HSE06 on r²SCAN geometries predicts that a Ga atom (neighbours O at 1.82, 1.82, 1.86 and 1.91 Å; nearest metal Zn at 3.08 Å; 4.43 Å from the defect) at an O vacancy (charge +1; the missing O was bonded to 2 Ga and 1 Zn; nearest metals Ga at 1.6 Å, Ga at 2.0 Å, Zn at 2.4 Å, Zn at 3.1 Å and Zn at 3.2 Å) in amorphous ternary oxide containing gallium and zinc in a mole ratio of 1 to 1 (remark: a learned potential made the glass; this form is never the stable one in HSE06) has an integrated s spin density within the atom's PAW sphere of 0.002 electrons, a spin-up minus spin-down p occupancy of the atom's PAW sphere of 0.003 electrons and a net spin of d character in the atom's projector augmented-wave sphere of 0.001 electrons.